First-principles data

La3Zn2Ge4 (C2/m) by r2SCAN meta-GGA => interband imaginary permittivity ε″ at 0.5 eV 27, interband imaginary permittivity ε″ at 0.75 eV 28, interband imaginary permittivity ε″ at 1 eV 29, interband imaginary permittivity ε″ at 1.25 eV 27, interband imaginary permittivity ε″ at 1.5 eV 25, interband imaginary permittivity ε″ at 2 eV 17
Ni9Zn2Ge (P4/mmm) by r2SCAN meta-GGA => interband imaginary permittivity ε″ at 3 eV 9.0, interband imaginary permittivity ε″ at 5 eV 7.3
SrLaNi2 (Amm2) by r2SCAN meta-GGA => interband imaginary permittivity ε″ at 3 eV 12, interband imaginary permittivity ε″ at 5 eV 4.3
CuPdTe4 (P2/m) by r²SCAN+rVV10 => interband imaginary permittivity ε″ at 0.5 eV 44, interband imaginary permittivity ε″ at 0.75 eV 46, interband imaginary permittivity ε″ at 1 eV 40, interband imaginary permittivity ε″ at 1.25 eV 27, interband imaginary permittivity ε″ at 1.5 eV 19, interband imaginary permittivity ε″ at 2 eV 16
CaCuIn4 (Cmcm) by r2SCAN meta-GGA => interband imaginary permittivity ε″ at 3 eV 12, interband imaginary permittivity ε″ at 5 eV 3.8
AgGa (Pmmn) by r2SCAN meta-GGA => interband imaginary permittivity ε″ at 3 eV 12, interband imaginary permittivity ε″ at 5 eV 3.3
Sc3Zn3Ga2 (Cmcm) by r2SCAN meta-GGA => interband imaginary permittivity ε″ at 0.5 eV 65, interband imaginary permittivity ε″ at 0.75 eV 50, interband imaginary permittivity ε″ at 1 eV 44, interband imaginary permittivity ε″ at 1.25 eV 34, interband imaginary permittivity ε″ at 1.5 eV 24, interband imaginary permittivity ε″ at 2 eV 15
Ta2W3 (P4/mmm) by r2SCAN meta-GGA => interband imaginary permittivity ε″ at 3 eV 18, interband imaginary permittivity ε″ at 5 eV 21
Y2Ag2Al3 (C2/m) by r2SCAN meta-GGA => interband imaginary permittivity ε″ at 3 eV 12, interband imaginary permittivity ε″ at 5 eV 7.0
Nb3GaC2 (P6_3/mmc) by r2SCAN meta-GGA => interband imaginary permittivity ε″ at 0.5 eV 38, interband imaginary permittivity ε″ at 0.75 eV 36, interband imaginary permittivity ε″ at 1 eV 31, interband imaginary permittivity ε″ at 1.25 eV 30, interband imaginary permittivity ε″ at 1.5 eV 39, interband imaginary permittivity ε″ at 2 eV 33
Ca2AuSn3 (Fmmm) by r2SCAN meta-GGA => interband imaginary permittivity ε″ at 0.5 eV 29, interband imaginary permittivity ε″ at 0.75 eV 29, interband imaginary permittivity ε″ at 1 eV 22, interband imaginary permittivity ε″ at 1.25 eV 18, interband imaginary permittivity ε″ at 1.5 eV 17, interband imaginary permittivity ε″ at 2 eV 27
La2Ni4AgP3 (P-4m2) by r2SCAN meta-GGA => interband imaginary permittivity ε″ at 3 eV 11, interband imaginary permittivity ε″ at 5 eV 8.6